Calculated properties

| compound | symmetry | method | remark | effective mass of electrons [m₀] |
|---|---|---|---|---|
| BaB2PbO6 | R-3 | v2-sregTM | - | 0.81 |
| Sr2Ge4Te5S | C2/m | DFT-LDA | - | 0.12 |
| Sc2In3N5 | Imm2 | vdW-DF-cx | - | 0.26 |
| Cu2GeO2 | C2/c | r2SCAN meta-GGA | - | 0.49 |
| Li2Be2PBi | P4mm | HSEsol | - | 0.30 |
| KCaAs | P4/nmm | WC | - | 0.23 |
| NaTlAg2Te2 | P-3m1 | r2SCAN meta-GGA | - | 0.09 |
| TiSiC2 | P63mc | DFT-LDA | - | 0.35 |
| Cs3Rb5Te4 | Pm | DFT-LDA | - | 0.23 |
| KSbS | P21/m | DFT (PBEsol) | doubtful | 0.20 |
| Mg2HgP2 | P3m1 | DFT (PBEsol) | doubtful: the gap is so narrow that the bands may be inverted | 0.21 |
| ScInN2 | C2/m | DFT (PBEsol) | - | 0.44 |
| AlInGa4P4Sb2 | P1 | DFT (PBEsol) | doubtful: it relaxed to a cell whose proportions differ from the given one's by over 8% | 0.22 |
| MgHg2Pb2S5 | Imm2 | PBEsol+D3(BJ) | - | 1.33 |
| Ca2H2O2ClBr | P3m1 | DFT (PBEsol) | - | 0.38 |
| Sn3ZrSe8 | P-3m1 | r2SCAN meta-GGA | - | 0.53 |
| B5N3PAs | Imm2 | BLYP | - | 0.37 |
| NaAlAsH | P63mc | DFT (PBEsol) | - | 0.33 |
| hafnium germanate (HfGeO4) | C2221 | vdW-DF-cx | - | 0.59 |
| YHSeS | Pm | rVV10 | - | 1.09 |
| SrGeSeO6 | P312 | rMGGAC | - | 0.61 |
| AlGeTe3 | C2/m | r2SCAN+rVV10 | doubtful | 0.34 |
| Sn2Si3Ge5 | R3m | HSE06 hybrid DFT | - | 0.15 |
| Cu2ZnIn2Se3S2 | Cm | HSE06 hybrid DFT | - | 0.12 |
| NaLaAuAs | F-43m | MGGAC | - | 0.19 |
| Ga2TeSe | R3m | TASK | doubtful | 0.20 |
| Sc3InGaN5 | Imm2 | TASK | doubtful | 0.84 |
| Cs4I3F | Pm-3m | MVS | - | 0.43 |
| Cd3Mg2SeTe4 | I-4m2 | DFT (PBEsol) | - | 0.10 |
| K2SrZn2S4 | C2/m | DFT (PBEsol) | - | 0.28 |
| Pt2Te2ClF3 | P1 | rVV10 | doubtful | 0.59 |
| magnesium chromate(VI) (MgCrO4) | I41/amd | r2SCAN meta-GGA | - | 1.55 |